First-principles data

| formula | symmetry | system | functional | remark | result | expt. |
|---|---|---|---|---|---|---|
| cobalt zirconium silicide Co2ZrSi2 | #139 | biaxial ε∥ = +2%, (001) plane | GGA-PBE | - | N(E) within ~0.2 eV of EF 0.640 states/eV per atom; elastic strain energy 10.32 meV atom⁻¹; ⟨σ∥⟩ (tension positive) 5.869 GPa | - |
| SnHg2Se2Te | Immm | - | MACE-MPA-0 (machine-learned potential) | - | formation energy -0.2 eV per atom | - |
| RbLiAu2 | P4/mmm | at 8 GPa | GGA-PBE | doubtful | Fermi velocity averaged over the Fermi surface 5.436 10⁵ m/s | - |
| WCrN2 | P-3m1 | - | SevenNet-0 (machine-learned potential) | - | formation energy -0.4 eV per atom | - |
| GePSe3 | #12 | in the SnPSe3 lattice | WC | - | computed smallest direct gap 0.578 eV | - |
| Y3Sc4N7 | C2/m | -3.6% biaxial strain in the (001) plane, other dimensions held | GGA-PBE | doubtful | elastic strain energy 51.76 meV atom⁻¹ | - |
| intermetallic AgInSn | #156 | - | GGA-PBEsol | - | theoretical density 8.382 g/cc; average distance from each atom to its closest neighbor 2.902 Å; lattice parameter a 3.363 Å; unit-cell parameter c 6.906 Å; avg. NN distance at the Ag site (6 neighbors) 2.907 Å | - |
| SbTaO4 | #65 | - | MACE-MPA-0+D3(BJ) (machine-learned potential) | - | wavenumber of the lowest-lying optical phonon at the Brillouin zone centre (negative if imaginary) -117.2 cm^-1 | - |
| monoclinic MnSb2S4 | C2/m | +1.5% biaxial strain in the (001) plane | r2SCAN+rVV10 | - | computed VBM–CBM gap 1.0 eV | unstrained MnSb2S4 (phase not stated): band gap 1.0 eV (600 to 750 K, thermal gap, electrical conductivity) |
| ordered In0.75Al0.25P | #8 | - | GGA-PBEsol | without LO-TO splitting | highest-frequency Γ mode without LO–TO splitting 394 cm^-1 | - |
| bismuth aluminum oxide BiAlO3 | #160 | P = 2.5 GPa | PBE0@PBE | - | computed VBM–CBM gap 4.6 eV | - |
| lanthanum bismuth aluminum oxide LaBiAl2O6 | #155 | - | GGA-PBE | - | formation energy -2.6 eV per atom | - |
| ZnSiN2 | R3m | - | HSE | - | computed VBM–CBM gap 2.0 eV | - |
| FeB-type MnB | - | - | GGA-PBE | doubtful: it includes the strain energy of another functional's geometry | formation energy -0.5 eV per atom | formation enthalpy -75.3 kJ/mol (orthorhombic, 298.15 K) |
| Hf4Sn2SiGeO16 | #115 | - | GGA-PBEsol | - | formation energy -2.6 eV per atom | - |
| lead scandium tantalum oxide Pb2ScTaO6 | #38 | - | r²SCAN | doubtful: it includes the strain energy of another functional's geometry | formation energy -2.6 eV per atom | - |